With hybrid DFT (HSE06), we obtain for the (11-20) surface of Sr2RhGa (space group R3m) (10.7 Å film) a WF of 2.9 eV. Calculations on Br3CdTl(001) surface (space group No. 62) (15.2 Å film) with DFT (PBEsol) yield a conduction band minimum below the vacuum level of 3.4 eV. With DFT (r2SCAN), we obtain for Ca2GeP2 (space group No. 36) a lattice parameter a of 3.816 Å, a lattice parameter b of 19.00 Å and a c of 6.205 Å. With DFT (PBEsol), we obtain for ordered Hf0.5Ti3.5Mo3 (space group No. 6) a theoretical bandgap of 0.0 eV. With r²SCAN+rVV10, we obtain for a sheet of NbWTe4 (space group Cm) (1 layer) an electronic density of states near the Fermi level (within about 0.2 eV) of 0.615 states/eV per atom. Calculations on a neutral missing Sn atom (V_Sn) in O3SiSn (space group No. 148) (30-atom cell, from the pure elements) with r²SCAN+rVV10 (remark: doubtful: it includes the strain energy of another functional's geometry) yield a formation energy of 5.6 eV. With OFR2, we obtain for a Sn substitutional on Sb (Sn_Sb) (4-fold site) in ordered SrPd2P0.5Sb1.5 (space group No. 115) (1 in 12) (remark: doubtful: it includes the strain energy of another functional's geometry) a ΔE_sub of 0.2 eV. Calculations on P substituting for O in KO2Cl (space group Cmcm) (12.5% P) with evGW0@r²SCAN yield a theoretical maximum bandgap in the neighbourhood of the Fermi energy of 3.472 eV and a theoretical E_LUMO − E_HOMO of 3.472 eV. With DFT (PBEsol), we obtain for the (11-20) surface of ScAl2 (space group P6/mmm) (6.7 Å film) an electronic density of states near the Fermi level (within about 0.2 eV) of 0.706 states/eV per atom. Calculations on a neutral Ta interstitial in TaPtTe5 (space group P21/m) (28-atom cell, from the pure elements) with HSE06+D3(BJ) (remark: doubtful: it includes the strain energy of another functional's geometry) yield a formation energy of 1.9 eV. With DFT (r2SCAN), we obtain for Al substituting for Si in ScSi (space group Pnma) (1 in 16) an electronic density of states near the Fermi level (within about 0.4 eV) of 0.491 states/eV per atom. With DFT (LDA), we obtain for Pd2Sc3(110) surface (space group No. 123) (9.2 Å film) an electronic density of states near the Fermi level (within about 0.2 eV) of 0.991 states/eV per atom. With HISS, we obtain for a neutral missing Se atom (V_Se) (6-fold site) in a sheet of Al2Mg2S2Se3 (36-atom cell) a theoretical maximum bandgap in the neighbourhood of the Fermi energy of 1.648 eV and a theoretical E_LUMO − E_HOMO of 0.422 eV. Calculations on BaCu2Si (space group C2/m) with hybrid DFT (HSE06) yield an average volume per atom of 22 Å^3/atom. With r²SCAN+D3(BJ), we obtain for AcBiLi2RbSb (space group No. 12) an enthalpy of formation of -0.9 eV per atom. With DFT (r2SCAN), we obtain for Ag2CdSe2SiTe2(110) surface (space group No. 42) (15.1 Å film) an ionization potential (IP) of 5.5 eV.